Calculations on O at an interstitial site in amorphous In-Ga-Zn oxide (In:Ga:Zn = 3:2:1 at. ratio) (at a site where it rests at charge 0 as a peroxide ion, with O bonded to In at 2.15 Å, Zn at 2.17 Å, In at 2.55 Å, and O bonded to Ga at 1.88 Å, Zn at 2.19 Å) with HSE06 (relaxed in HSE06) (remark: a learned potential made the glass; not checked against measurements, and a related check on crystals missed; one site in one model) yield a (0/1−) defect level below the bottom of the conduction band of 0.48 eV, a (1−/2−) defect level below the bottom of the conduction band of 1.22 eV, a (0/2−) defect level above the top of the valence band of 1.65 eV, a (0/1−) defect level above the top of the valence band of 2.02 eV and a (1−/2−) defect level above the top of the valence band of 1.28 eV.
With HSE06 (relaxed in HSE06), we obtain for interstitial O in amorphous In-Ga-Zn oxide (In:Ga:Zn = 1:4:1) (mean over sites) (remark: a learned potential made the glass; not checked against measurements, and a related check on crystals missed; the RPA puts such levels lower in energy) a (0/2−) defect level below the bottom of the conduction band of 1.30 eV.
With DFT (r2SCAN), we obtain for N on O's site in amorphous InGaZnO4 (at an O site originally bonded to Ga at 1.93 Å, Zn at 1.95 Å, Ga at 1.97 Å) (remark: a learned potential made the glass; not checked against measurements, and a related check on crystals missed; a single hole may be bound too weakly; one site in one model; includes a lasting rearrangement of the glass) a (1+/0) defect level below the bottom of the conduction band of 0.90 eV and a (1+/0) defect level above the top of the valence band of 0.64 eV.
Calculations on an interstitial O2 molecule in amorphous In-Zn oxide (In:Zn = 1:1) (mean over sites beside voids) with hybrid DFT (HSE06) (remark: a learned potential made the glass; not checked against measurements, and a related check on crystals missed) yield a (0/2−) defect level below the bottom of the conduction band of 0.45 eV and a (1−/2−) defect level below the bottom of the conduction band of 0.28 eV.
With DFT (r2SCAN), we obtain for substitutional N on the O site in amorphous In-Zn-O (In:Zn = 2:1) (O site originally coordinated by two Zn at 1.96 and 2.04 Å and two In at 2.13 and 2.20 Å) (remark: a learned potential made the glass; not checked against measurements, and a related check on crystals missed; the RPA puts such levels lower in energy; one site in one model) a (1+/1−) defect level below the bottom of the conduction band of 0.51 eV.
With hybrid DFT (HSE06), we obtain for interstitial H in amorphous In-Ga-Zn oxide (In:Ga:Zn = 1:3:6) (154-atom sample no. 5) (remark: a learned potential made the glass; not checked against measurements; the RPA puts such levels lower in energy) a thermodynamic transition level (+1/-1) below E<sub>C</sub> (most favorable site per charge state, only hydride configurations at q = -1) of -0.69 eV and a defect level +1/-1 below E<sub>C</sub> (positive = below the CBM), with each charge state at its minimum-energy site of -0.60 eV.
With hybrid DFT (HSE06), we obtain for interstitial H in amorphous In-Ga-Zn oxide (In:Ga:Zn = 2:1:2) (161-atom sample no. 1) (remark: a learned potential made the glass; not checked against measurements; the RPA puts such levels lower in energy) a thermodynamic transition level (+1/-1) below E<sub>C</sub> (most favorable site per charge state, only hydride configurations at q = -1) of -1.08 eV.
With DFT (r2SCAN), we obtain for amorphous In-Ga-O (In:Ga = 1:1) containing one interstitial O<sub>2</sub> molecule (site next to a void, relaxing at q = 0 to triplet O<sub>2</sub> with no O–metal bonds) (remark: a learned potential made the glass; not checked against measurements, and a related check on crystals missed; one site in one model) a (0/2−) defect level below the bottom of the conduction band of -0.02 eV, a (0/1−) defect level below the bottom of the conduction band of 0.20 eV and a (1−/2−) defect level below the bottom of the conduction band of -0.25 eV.
Calculations on substitutional F on the O site in amorphous Ga-Zn-O (Ga:Zn = 1:5) (parent site O, CN = 4: Ga (1.82 Å), Zn (1.94, 2.07, 2.11 Å)) with HISS (remark: a learned potential made the glass; not checked against measurements; one site in one model; the ion has left its site, so it's more like an interstitial near a neutral vacancy) yield a (1+/1−) defect level below the bottom of the conduction band of -0.28 eV.
With DD-PBE0, we obtain for an interstitial O2 molecule in amorphous In-Ga oxide (In:Ga = 1:2) (at a site beside a void where it rests at charge 0 as a triplet O2 molecule, with O bonded to no metal, and O bonded to no metal) (remark: a learned potential made the glass; not checked against measurements, and a related check on crystals missed; one site in one model) a (0/1−) defect level below the bottom of the conduction band of 1.57 eV.
Calculations on interstitial O in amorphous In-Zn-O with an In/Zn atomic ratio of 1/3 (at a site where it rests at charge 0 as a peroxide ion, with O bonded to Zn at 1.98 Å, In at 2.13 Å, and O bonded to Zn at 1.95 Å, Zn at 2.16 Å, Zn at 2.19 Å) with DD-PBE0 (remark: a learned potential made the glass; not checked against measurements, and a related check on crystals missed; a single hole may be bound too weakly; one site in one model) yield a (0/1−) defect level below the bottom of the conduction band of 0.93 eV, a (1−/2−) defect level below the bottom of the conduction band of 1.22 eV, a (0/1−) defect level above the top of the valence band of 1.85 eV and a (1−/2−) defect level above the top of the valence band of 1.56 eV.
Calculations on nitrogen substituting for oxygen in amorphous indium gallium zinc oxide (In:Ga:Zn = 4:2:3) (O site, defect-free cell: d(O–Ga) = 1.88 Å, d(O–Zn) = 2.05, 2.06 Å, d(O–In) = 2.41 Å) with HSE06 (relaxed in HSE06) (remark: a learned potential made the glass; not checked against measurements, and a related check on crystals missed; the RPA puts such levels lower in energy; one site in one model) yield a (1+/1−) defect level below the bottom of the conduction band of 1.14 eV.
Calculations on V_O in amorphous In-Zn-O (In:Zn = 1:2 at. ratio) (sample #6, 156 atoms) with HISS (remark: a learned potential made the glass; not checked against measurements) yield a defect level +2/0 below E<sub>C</sub> (positive = below the CBM), with each charge state at its minimum-energy site of -0.08 eV.
Calculations on interstitial O in amorphous Ga-Zn-O with an Ga/Zn atomic ratio of 5/1 (at a site where it rests at charge 0 as a peroxide ion, with O bonded to Ga at 1.82 Å, and O bonded to Zn at 1.92 Å, Ga at 1.92 Å) with HSE06 (relaxed in HSE06) (remark: a learned potential made the glass; not checked against measurements, and a related check on crystals missed; the RPA puts such levels lower in energy; one site in one model) yield a (0/2−) defect level below the bottom of the conduction band of 1.76 eV.
Calculations on Cl on O's site in amorphous Ga-Zn oxide (Ga:Zn = 1:1) (at an O site originally bonded to Ga at 1.83 Å, Ga at 1.84 Å, Zn at 1.98 Å) with DFT (r2SCAN) (remark: a learned potential made the glass; not checked against measurements; one site in one model; the ion has left its site, so it's more like an interstitial near a neutral vacancy) yield a (1+/1−) defect level below the bottom of the conduction band of -0.22 eV.
With hybrid DFT (HSE06), we obtain for O at an interstitial site in amorphous In-Ga-Zn oxide (In:Ga:Zn = 5:1:3 at. ratio) (site relaxing to a peroxide at q = 0, with O–Ga = 1.87 Å and O–In = 2.20 Å on one O, O–Zn = 1.98 and 2.07 Å on the other) (remark: a learned potential made the glass; not checked against measurements, and a related check on crystals missed; a single hole may be bound too weakly; one site in one model) a (0/1−) defect level below the bottom of the conduction band of 0.23 eV, a (1−/2−) defect level below the bottom of the conduction band of 0.80 eV, a (0/1−) defect level above the top of the valence band of 1.90 eV and a (1−/2−) defect level above the top of the valence band of 1.34 eV.